Computed values

r²SCAN+rVV10 run on Be-Sn co-doped wurtzite AlN with 8.33% Be and 8.33% Sn on the cation sites, zero external stress, random alloy modelled by one Al₄₀Be₄Sn₄N₄₈ SQS, no domain walls (remark: not checked against measurements) finished: e33 piezoelectric coefficient = 1.60 C/m2, e31 piezoelectric coefficient = -0.60 C/m2, e15 piezoelectric coefficient = -0.31 C/m2, e31,eff of a substrate-clamped thin film = -1.08 C/m2
ωB97M-V//ωB97X-D3(BJ) run on gaseous CH3CHF2, name: 1,1-difluoroethane finished: cation relaxation energy (E_relaxed − E_neutral geometry) = -0.84 eV
ωB97M-V//ωB97X-D3(BJ) run on the gas-phase dissociative ionization e⁻ + HfCpMe → HfMe + Cp⁺ + 2 e⁻ (remark: not checked against measurements; spin-contaminated) finished: thermochemical reaction threshold ΔE(0 K) = 12.68 eV
r²SCAN run on amorphous In-Ga oxide (In:Ga = 3:1), H atom (neighbours Ga at 1.53 Å (which has 3 O), In at 2.27 Å (5 O); nearest O at 2.14 and 2.58 Å) at interstitial H (charge -1; as H on metal; nearest metals Ga at 1.5 Å, In at 2.3 Å, In at 2.5 Å, In at 3.3 Å and Ga at 3.4 Å) (remark: such values missed their lab check, which had only other elements; a learned potential made the glass; usually not the lowest form at this charge; includes a lasting rearrangement of the glass) finished: ²H QCC (C_Q) = 0.085 MHz, electric field gradient asymmetry parameter = 0.27
rev-vdW-DF2 run on α-cristobalite SiO2(101) with 4.9 NH2 per nm², band of the C-H stretch of CH3 bonded to N (mixed with the antisymmetric C-H stretch of CH3 bonded to C; the higher in wavenumber of 2 such; 2 modes per cell) at the reacting site after the step N-H* + Hf(NEtMe)4 → N-Hf(NEtMe)3* + HNEtMe, 1.6 nm² cell (remark: not checked against measurements; one of several forms of this termination; the product may have lower forms) finished: infrared intensity per cell for polarization perpendicular to the surface = 2.3 km/mol
HISS run on interstitial O in amorphous In-Zn oxide (In:Zn = 1:3), at a site where it rests at charge 0 as a peroxide ion, with O bonded to Zn at 1.98 Å, In at 2.13 Å, and O bonded to Zn at 1.95 Å, Zn at 2.16 Å, Zn at 2.19 Å (remark: a learned potential made the glass; not checked against measurements, and a related check on crystals missed; a single hole may be bound too weakly; one site in one model) finished: (-/0) level's depth below the conduction band minimum = 0.94 eV, (2-/-) level's depth below the conduction band minimum = 1.34 eV, (-/0) level relative to the valence band maximum = 2.02 eV, (2-/-) level relative to the valence band maximum = 1.62 eV
scalar-relativistic ωB97M-V run on Cl–Hf pair (neutral atoms, isolated), lowest electronic state found, relative to the separated-atom limit (remark: not checked against measurements) finished: pair potential V(r) at r = 0.7 Å = 535.0 eV, pair potential V(r) at r = 0.8 Å = 329.4 eV, pair potential V(r) at r = 0.9 Å = 205.6 eV
transition-state theory on HSE06-D3(BJ)//r²SCAN+rVV10 run on amorphous TiO₂ with 4.1 OH/nm², reaction [C5H7O2]* + HfCl4 → Cl* + [C5H7O2]HfCl3* at a full inhibitor layer of acetylacetone (enol) (bound by Hacac + OH* → C5H7O2* + H2O; 2.0 per nm²), A = 1.46 nm², P = 10 Pa (remark: not checked against measurements; a higher saddle may lie on the way; one patch of a glass that a learned potential made; the product can fall back, so it assumes a further step that takes 1 s; with estimated vibrations) finished: base-10 logarithm of the per-site net rate in s⁻¹ at 150 °C, assuming no competing reactions = -10.2, base-10 logarithm of the per-site net rate in s⁻¹ at 250 °C, assuming no competing reactions = -8.3, base-10 logarithm of the per-site net rate in s⁻¹ at 350 °C, assuming no competing reactions = -6.9
PBEsol run on Ba2NiSi3 (P-62m), r2SCAN structure finished: ballistic conductance per unit area across the (0001) plane = 0.411 ×10¹⁵ S/m², ballistic conductance per unit area across the (101̄0) plane = 0.148 ×10¹⁵ S/m², ballistic conductance per unit area across the (112̄0) plane = 0.148 ×10¹⁵ S/m², ballistic conductance per unit area across the (101̄1) plane = 0.392 ×10¹⁵ S/m²
r²SCAN+rVV10//rev-vdW-DF2 run on CH₂NCH surface species on a NiSi₂(111) slab with silicon termination (remark: the same calculation in rev-vdW-DF2 missed its lab check; the surface itself rearranges) finished: ΔEf (vs. CH₄(g), NH₃(g), H₂(g)) = 3.34 eV
RPBE + defect scattering theory run on Al₂Ti (Cmmm), C interstitial defect (Cᵢ), in the setting with a < b (remark: not checked against measurements) finished: orientationally averaged specific residual resistivity (dilute limit) = 13.8 μΩ cm per at.%
HSE06 ΔSCF on r²SCAN geometries run on amorphous phase of In-Ga-Zn-O with 3:1:2 cation stoichiometry, O atom (neighbours Zn at 2.02 Å (which has 4 O), In at 2.15 Å (5 O), In at 2.17 Å (6 O), Zn at 2.23 Å (5 O); 3.23 Å from the defect) at an O vacancy holding one H (charge +1; as H on metal; the missing O was bonded to 2 In and 2 Zn; nearest metals Zn at 1.8 Å, In at 2.1 Å, In at 2.5 Å, Zn at 2.6 Å and In at 3.1 Å) (remark: not checked against measurements; a learned potential made the glass; without the cell's charged background, about 0.2 eV higher per unit of positive charge) finished: O 1s BE shift vs. mean O BE of the defect-free film = -0.15 eV
rev-vdW-DF2 run on solid Al2(NHtBu)2Cl4, molecular solid, P21/c, 2 f.u. per primitive cell, assumed isostructural with the gallium analogue finished: average Al–Cl bond length = 2.134 Å, average Al–N bond length = 1.942 Å, shortest intermolecular Cl···H distance = 2.55 Å, shortest intermolecular H···H distance = 2.26 Å, shortest intermolecular C···H distance = 2.98 Å
RPBE on rescaled PBEsol geometries run on Rh (Fm3̄m), close-packed A-step edge (square microfacet) on the (111) face, vicinal model: unreconstructed (223), single-height steps, terrace width = 10.8 Å (remark: such dipoles came out smaller than the few measured ones) finished: electric dipole moment of one repeat length of step (positive for work function change ΔΦ < 0) = 0.143 D
rev-vdW-DF2 run on reaction cyclo[CH(SiCl₃)CHCHCHCH]* → (Cp)* + SiCl₃* on Si-terminated Mo₃Si(110) (remark: not checked against measurements) finished: reaction energy E_rxn, non-interacting separate adsorbates = -1.17 eV
r²SCAN run on Ta (Im3̄m), triaxial tension, σ1 = σ2 = σ3 finished: Ta–Ta distance for the most elongated neighbor pair under 0% average linear strain = 2.860 Å, Ta–Ta distance for the most elongated neighbor pair under 0.8% average linear strain = 2.883 Å, Ta–Ta distance for the most elongated neighbor pair under 2% average linear strain = 2.918 Å, Ta–Ta distance for the most elongated neighbor pair under 4% average linear strain = 2.975 Å, Ta–Ta distance for the most elongated neighbor pair under 6% average linear strain = 3.032 Å
ωB97M-V//ωB97X-D3(BJ) run on bimolecular gas-phase addition step NH₃ + OsO₄ → OsO₃(NH₂)(OH) finished: Eckart tunnelling factor κ at 100 °C for the highest TS = 2.2, Eckart tunnelling factor κ at 200 °C for the highest TS = 1.6, Eckart tunnelling factor κ at 300 °C for the highest TS = 1.4, Eckart tunnelling factor κ at 400 °C for the highest TS = 1.3
rev-vdW-DF2 run on unmodified HfO₂(1̄11) in the monoclinic phase, ordered monolayer of the sulfonic acid C10H5F17O3S (R-SO3H → RSO3* + H*, R = 1H,1H,2H,2H-perfluorodecyl, H* on a surface anion), 3.44 molecules/nm², 3 per cell finished: tail gauche bond count = 0 per cell, avg. no. of bonds to substrate = 2 per molecule, mean O_ads–Hf_surf bond length = 2.25 Å
PBEsol on r²SCAN+rVV10 geometries run on free-standing (211) slab of antipolar orthorhombic (Pbca) Hf₀.₅Zr₀.₅O₂ with 2 cation layers, indexed with a = 10.0 Å, b = 5.2 Å, c = 5.1 Å, alternating Hf/Zr layers, no adsorbates (remark: not checked against measurements) finished: E(parent bulk) − E(monoclinic P21/c bulk) = 40.9 meV per cation
r²SCAN+rVV10//rev-vdW-DF2 run on the reaction CHNH2* → CHNH* + H* on W(110) (remark: not checked against measurements) finished: reaction energy E_rxn, non-interacting separate adsorbates = -1.38 eV
RPBE on r²SCAN+rVV10 geometries run on one Na atom on a perfect, vacancy-free 1T-SnS₂ ML sheet (freestanding) (remark: the same calculation in r2SCAN+rVV10 missed its lab check) finished: E_bind at the most favourable binding site, free-atom reference, positive when bound = 1.98 eV, ETS (through-sheet penetration, free atom = 0) = 1.30 eV
scalar-relativistic PBE0 run on Mg–Co pair (neutral atoms, isolated), lowest electronic state found, relative to the separated-atom limit (remark: not checked against measurements) finished: pair potential V(r) at r = 0.45 Å = 875.3 eV, pair potential V(r) at r = 0.5 Å = 641.7 eV, pair potential V(r) at r = 0.6 Å = 369.1 eV, pair potential V(r) at r = 0.7 Å = 226.7 eV, pair potential V(r) at r = 0.8 Å = 140.6 eV, pair potential V(r) at r = 0.9 Å = 85.93 eV
r²SCAN+rVV10 run on wurtzite-type Al₀.₆₇Sc₀.₃₃N(0001) capacitor with Ti-terminated TiN(111) electrodes at zero bias, 10-cation-plane alloy slab with ordered zigzag chains of the minor cation, TiN in the NaCl structure epitaxially strained to the slab, atomically abrupt contacts, no domain walls (remark: not checked against measurements; the electrode is strained by up to 5.6%) finished: out-of-plane zero-field polarization of the structure at the film center, relative to the layered hexagonal phase = 111.3 μC cm⁻², D (mid-film) = 113.7 μC cm⁻², mid-film ε⊥ (vs. bulk clamped to the film's in-plane lattice) = 0.6 %
HSE06 on r²SCAN geometries run on amorphous InGaZnO₄, In atom (bonded to 6 O; 3.52 Å from the defect) at interstitial H (charge -1; as H on metal; nearest metals Zn at 1.7 Å, Zn at 1.7 Å, Ga at 2.2 Å, In at 2.8 Å and In at 3.0 Å) (remark: such values missed their lab check, which had only other elements; a learned potential made the glass; usually not the lowest form at this charge; the sign means little, as η is near 1) finished: C_Q(¹¹⁵In) = 113 MHz